Calculated properties

r2SCAN run on silicon substituting for cobalt at the Σ3 (112)[1-10] symmetric tilt grain boundary in fluorite CoSi2, most stable site, one antisite atom per 1.04 nm² finished: shortest Si-Co interatomic distance around the antisite = 2.26 Å, nearest-neighbour Si-Si distance of the antisite atom = 2.40 Å, Bader charge of the antisite Si atom = -0.37 e, Voronoi atomic volume of the antisite Si atom = 12.2 Å³